{"formula": "SnO2", "sg": "Pbca", "xc": "r2SCAN meta-GGA", "crystallographic density Dx [g/cm3]": 7.627, "average nearest-neighbour interatomic distance [Å]": 2.072, "lattice parameter a [Å]": 5.081, "b-axis lattice constant [Å]": 10.00, "cell parameter along the c axis [Å]": 5.164, "average bond length from Sn to its 7 closest atoms [Å]": 2.141, "expt.": "SnO2 (cassiterite, P42/mnm): density 7 g/cm³ (synthetic)"}
{"formula": "CoWP₂", "sg": "P6₃/mmc", "xc": "r2SCAN meta-GGA", "crystallographic density Dx [g/cm3]": 9.683, "average nearest-neighbour interatomic distance [Å]": 2.306, "lattice parameter a [Å]": 3.290, "cell parameter along the c axis [Å]": 11.15, "average Co-site bond length (6 nearest neighbors) [Å]": 2.251}
{"formula": "dihafnium nitride", "sg": "I4₁/amd", "xc": "r2SCAN meta-GGA", "crystallographic density Dx [g/cm3]": 13.21, "average nearest-neighbour interatomic distance [Å]": 2.215, "lattice parameter a [Å]": 4.458, "cell parameter along the c axis [Å]": 9.385, "shortest interatomic distance involving Hf [Å]": 2.215}
{"formula": "Cu₂InGaSe₂O₂", "sg": "Fmm2", "xc": "r2SCAN meta-GGA", "crystallographic density Dx [g/cm3]": 6.059, "average nearest-neighbour interatomic distance [Å]": 2.103, "lattice parameter a [Å]": 7.249, "b-axis lattice constant [Å]": 7.622, "cell parameter along the c axis [Å]": 9.951, "average O-site bond length (4 nearest neighbors) [Å]": 2.077}
{"formula": "Na₂PdSe₂", "sg": "Cmc2₁", "xc": "r2SCAN meta-GGA", "crystallographic density Dx [g/cm3]": 4.584, "average nearest-neighbour interatomic distance [Å]": 2.680, "lattice parameter a [Å]": 3.711, "b-axis lattice constant [Å]": 10.71, "cell parameter along the c axis [Å]": 11.32, "average bond length from Pd to its 4 closest atoms [Å]": 2.486}
{"formula": "W₃As₄", "sg": "I4/mmm", "xc": "DFT (PBEsol)", "crystallographic density Dx [g/cm3]": 12.81, "average nearest-neighbour interatomic distance [Å]": 2.612, "lattice parameter a [Å]": 3.266, "cell parameter along the c axis [Å]": 20.68, "mean first-shell distance at the As site [Å]": 2.881}
{"formula": "NbAu₄", "sg": "I4/m", "xc": "r2SCAN meta-GGA", "crystallographic density Dx [g/cm3]": 16.81, "average nearest-neighbour interatomic distance [Å]": 2.845, "lattice parameter a [Å]": 6.409, "cell parameter along the c axis [Å]": 4.236, "average Nb-site bond length (12 nearest neighbors) [Å]": 2.897}
{"formula": "Mg₂GeSiP₄", "sg": "I-4", "xc": "r2SCAN meta-GGA", "crystallographic density Dx [g/cm3]": 2.644, "average nearest-neighbour interatomic distance [Å]": 2.335, "lattice parameter a [Å]": 5.744, "cell parameter along the c axis [Å]": 10.40, "average bond length from Mg to its 4 closest atoms [Å]": 2.542}
{"formula": "La₂Zr₂BiPb", "sg": "Imma", "xc": "r2SCAN meta-GGA", "crystallographic density Dx [g/cm3]": 8.137, "average nearest-neighbour interatomic distance [Å]": 3.199, "lattice parameter a [Å]": 6.396, "b-axis lattice constant [Å]": 6.399, "cell parameter along the c axis [Å]": 17.48, "average bond length from Bi to its 9 closest atoms [Å]": 3.264}
{"formula": "Sr₂Zn₃Ge", "sg": "R-3m", "xc": "DFT (PBEsol)", "crystallographic density Dx [g/cm3]": 5.780, "average nearest-neighbour interatomic distance [Å]": 2.955, "lattice parameter a [Å]": 5.561, "cell parameter along the c axis [Å]": 14.29, "average Zn-site bond length (12 nearest neighbors) [Å]": 3.072}
{"formula": "Re2CoZn", "sg": "P4mm", "xc": "r2SCAN meta-GGA", "crystallographic density Dx [g/cm3]": 15.16, "average nearest-neighbour interatomic distance [Å]": 2.539, "lattice parameter a [Å]": 3.029, "cell parameter along the c axis [Å]": 5.933, "mean first-shell distance at the Re site [Å]": 2.728}
{"formula": "SrZnGaN", "sg": "P4/nmm", "xc": "r2SCAN meta-GGA", "crystallographic density Dx [g/cm3]": 5.407, "average nearest-neighbour interatomic distance [Å]": 2.193, "lattice parameter a [Å]": 3.882, "cell parameter along the c axis [Å]": 9.650, "average Zn-site bond length (8 nearest neighbors) [Å]": 2.667}